DFT results

We ran PBE0@PBE on the (100) face of Si₂CN₄ [Aea2] (film 8.3 angstroms in thickness) and found that its ionisation energy is 7.77 eV.
When the (101) face of bct carbon [I4/mmm] (slab thickness 6.5 Å, H-passivated) is calculated with HSE06, the ionisation energy is 3.91 eV.
When the (001) surface of NaZnF3 [Pnma] (10.8 Å film) is calculated with PBEsol, the ionisation energy is 7.28 eV.
We ran revPBE+D3(BJ) on the (100) surface of Cu3In2AlO6 [C2/m] (21.1 Å film) and found that its ionisation energy is 5.61 eV.
When the (010) face of Al₆P₂As₃Sb [Cm] (film 12.1 angstroms in thickness) is calculated with SCAN, the ionisation energy is 5.47 eV.
When a 2D form of HfSSe [R3m] (2 ML) is calculated with PBEsol (remark: doubtful), the ionisation energy is 6.52 eV.
When a 2D form of Sb₂S₂BrI is calculated with PBE, the ionisation energy is 5.53 eV.
We ran PBE on a 2D form of CrSiTeS₂ (remark: not the ground state) and found that its ionisation energy is 5.49 eV.
We ran PBEsol on the (112̄0) face of CuPt-ordered InP₀.₅As₀.₅ (film 8.5 angstroms in thickness) and found that its ionisation energy is 5.07 eV.
When the (100) face of tetragonal Ba122 (film 3.9 angstroms in thickness) is calculated with PBEsol (remark: doubtful), the ionisation energy is 4.46 eV.
When a 2D form of arsenic triselenide [P2₁/c] (2 ML) is calculated with PBE+D3(BJ), the ionisation energy is 5.09 eV.
We ran PBE on the (110) face of ordered Rb₀.₅K₀.₅Cl [P4/mmm] (film 9.8 angstroms in thickness) and found that its ionisation energy is 6.05 eV.
When the (110) face of Na₄H₃F [P4/mmm] (film 11.8 angstroms in thickness) is calculated with PBEsol, the ionisation energy is 4.27 eV.
When the (112̄0) face of InScZnO₄ [R3m] (film 5.1 angstroms in thickness) is calculated with PW91, the ionisation energy is 5.29 eV.
We ran r2SCAN+rVV10 on the (110) face of cubic sodium bismuthide (film 16.1 angstroms in thickness) and found that its ionisation energy is 3.43 eV.
Experimentally, SnO2 (P42/mnm) has an ionisation energy of 7.9 eV. When the (100) face of rutile tin dioxide [P4₂/mnm] (film 11.9 angstroms in thickness) is calculated with PBEsol, the ionisation energy is 8.05 eV.